{"compound": "gas-phase conversion of NbCl5 to Nb(HCOO)Cl4 via protonolysis by HCOOH with release of HCl", "method": "collision-limit rate theory on ωB97M-V//ωB97X-D3(BJ)", "remark": "this method missed its lab check on rates; no saddle was found, and the real rate may be far lower; a second search found a slower path, over a saddle", "common logarithm of an upper bound on the high-pressure-limit reaction probability per collision at 300 °C": -0.1, "common logarithm of an upper bound on the high-pressure-limit reaction probability per collision at 400 °C": -0.1}
{"compound": "homogeneous gas reaction in which Hf(CH3O)4 and Al(CH3)3 swap ligands to yield Hf(CH3O)3(CH3) and Al(CH3O)(CH3)2", "method": "collision-limit rate theory on ωB97M-V//ωB97X-D3(BJ)", "remark": "not checked against measurements; no saddle was found, and the real rate may be far lower; one step's saddle wasn't found in DFT; the pair may be trapped as a complex", "common logarithm of an upper bound on the high-pressure-limit reaction probability per collision at 100 °C": -2.3, "common logarithm of an upper bound on the high-pressure-limit reaction probability per collision at 200 °C": -1.5, "common logarithm of an upper bound on the high-pressure-limit reaction probability per collision at 300 °C": -1.0, "common logarithm of an upper bound on the high-pressure-limit reaction probability per collision at 400 °C": -0.7}
{"compound": "homogeneous gas reaction in which HfI4 and BH3 swap ligands to yield HfHI3 and BH2I", "method": "collision-limit rate theory on ωB97M-V//ωB97X-D3(BJ)", "remark": "not checked against measurements; no saddle was found, and the real rate may be far lower", "common logarithm of an upper bound on the high-pressure-limit reaction probability per collision at 100 °C": -14.1, "common logarithm of an upper bound on the high-pressure-limit reaction probability per collision at 200 °C": -10.7, "common logarithm of an upper bound on the high-pressure-limit reaction probability per collision at 300 °C": -8.5, "common logarithm of an upper bound on the high-pressure-limit reaction probability per collision at 400 °C": -6.9}
{"compound": "the gas-phase protolysis SnCl2 + CH3OH → Sn(CH3O)Cl + HCl", "method": "collision-limit rate theory on ωB97M-V//ωB97X-D3(BJ)", "remark": "this method missed its lab check on rates; no saddle was found, and the real rate may be far lower", "common logarithm of an upper bound on the high-pressure-limit reaction probability per collision at 100 °C": -7.7, "common logarithm of an upper bound on the high-pressure-limit reaction probability per collision at 200 °C": -6.2, "common logarithm of an upper bound on the high-pressure-limit reaction probability per collision at 300 °C": -5.3, "common logarithm of an upper bound on the high-pressure-limit reaction probability per collision at 400 °C": -4.6}
{"compound": "gas-phase conversion of IrCl3 to Ir(CH3O)Cl2 via protonolysis by CH3OH with release of HCl", "method": "collision-limit rate theory on ωB97M-V//ωB97X-D3(BJ)", "remark": "this method missed its lab check on rates; no saddle was found, and the real rate may be far lower; a ground state's spin is unsure; needs a change of spin, so may be far slower; the pair may be trapped as a complex; a second search found a slower path, over a saddle; strong spin-orbit coupling is left out", "log10 of an upper bound on the reaction probability per collision (100 °C, singlet path, high-pressure limit)": -3.8, "log10 of an upper bound on the reaction probability per collision (200 °C, singlet path, high-pressure limit)": -3.3, "log10 of an upper bound on the reaction probability per collision (300 °C, singlet path, high-pressure limit)": -3.0, "log10 of an upper bound on the reaction probability per collision (400 °C, singlet path, high-pressure limit)": -2.8}
{"compound": "homogeneous gas reaction in which TaBr5 and BH3 swap ligands to yield TaHBr4 and BH2Br", "method": "collision-limit rate theory on ωB97M-V//ωB97X-D3(BJ)", "remark": "not checked against measurements; no saddle was found, and the real rate may be far lower", "common logarithm of an upper bound on the high-pressure-limit reaction probability per collision at 100 °C": -1.5, "common logarithm of an upper bound on the high-pressure-limit reaction probability per collision at 200 °C": -1.0, "common logarithm of an upper bound on the high-pressure-limit reaction probability per collision at 300 °C": -0.7, "common logarithm of an upper bound on the high-pressure-limit reaction probability per collision at 400 °C": -0.5}